{"formula": "Cs2La2Ti3O10", "sg": "C2/c", "case": "(100) surface", "xc": "r2SCAN+U+rVV10", "surface energy [J/m²]": 0.20}
{"formula": "CdRa2O3", "sg": "Pnma", "case": "(0 1 1) face", "xc": "r2SCAN+rVV10", "remark": "about 1.0 eV less on a face of like energy", "semilocal electron affinity [eV]": 1.88, "semilocal ionisation energy [eV]": 3.99}